Computed values

HfO2(001) (monoclinic, clean surface), surface Hf atom (bonded to 5 O, and to N of the adsorbate; 0.8 Å below the adsorbate-free surface's top heavy atom) beside intact adsorbed N2H4, coverage 0.95 × 10¹⁴ cm⁻² by HSE06 ΔSCF on r²SCAN+rVV10 geometries (remark: its lab check passed, but had no case like this; the surface is metastable, as it has a lower form; its calibration, in a metal, may not carry over; less sure for a transition metal in a compound) → EB(Hf 4f7/2) (adsorbate-free surface E_vac = 0, calibrated to one experimental line) 22.27 eV